Simulation summary

crystal, symmetry, system, functional, remark, result
Sc2CoAs, Amm2, "P at the As position, 1 out of 6", PET-OMat-S (machine-learned potential), -, substitutional energy -0.49 eV
ScIrCoSn, F-43m, -, GGA-PBEsol, -, lowest optical phonon frequency at Γ (imaginary shown as negative) 148.0 1/cm
MgNi3PdAg4, Imm2, -, BEEF-vdW, -, formation enthalpy 0.04 eV per atom
TaWSSe3, Cm, "Br at the Se position (site 1 of 6), 1 out of 12", HSE06+D3(BJ), doubtful: it includes the strain energy of another functional's geometry, substitutional energy -0.62 eV
Ba3Cu6SiGe2, C2/m, -, HSE, -, average volume per atom 22.2 A^3/atom
Ag2AuVS4, I-42m, "neutral antisite vanadium on the Au sublattice, relative to the pure elements, supercell of 32 atoms", MS0, doubtful: it includes the strain energy of another functional's geometry, defect formation enthalpy ΔH_f -2.75 eV
ScZrS, P4/nmm, -, GGA-PBEsol, -, average volume per atom 19.5 A^3/atom
TaNbAsP, P1, "Ti at the Nb position (next to 2 As and 4 P), 1 out of 12", HSE, doubtful: it includes the strain energy of another functional's geometry, substitutional energy -0.18 eV
CaY2Ag6, P6/mmm, "neutral antisite Y on the Ag sublattice, 27-site supercell", r²SCAN, -, mean density of states in a window of roughly ±0.4 eV centred on E_F 0.610 states/eV per atom
Mg6Bi2N, Fm-3m, "(111)-oriented surface, 5.2-Å-thick slab", r²SCAN, -, calculated band gap 0.00 eV
HfZr2, P6/mmm, "(10-10)-oriented surface, 4.3-Å-thick slab", HSE, -, work function φ 3.32 eV
CdHg3Se3Te, R3m, "Bi at the Hg position, 1 out of 12", optB88-vdW, doubtful: it includes the strain energy of another functional's geometry, substitutional energy 0.39 eV
Ni2GaGe2, Pmmn, "(100)-oriented surface, 4.0-Å-thick slab", HSE, -, mean density of states in a window of roughly ±0.2 eV centred on E_F 0.373 states/eV per atom
gamma-MoC, -, "Sb at the Mo position, 1 out of 18", r2SCAN+SOC, doubtful: it includes the strain energy of another functional's geometry, substitutional energy 5.95 eV
Y3Ru2Ni, P4/mmm, -, r²SCAN, -, cell parameter a 3.404 angstrom; unit-cell parameter c 10.05 angstrom; crystallographic density D_x 7.523 g/cm3; mean NN distance 2.914 angstrom; mean Y–neighbor distance (8 nearest neighbors) 2.933 angstrom
PtSi4P4, P1, "As at the P position (site 3 of 4), x_As = 6.25%", r2SCANh, doubtful: the cell isn't fully relaxed, calculated maximum gap around the Fermi energy 0.489 eV; calculated HOMO-LUMO gap 0.489 eV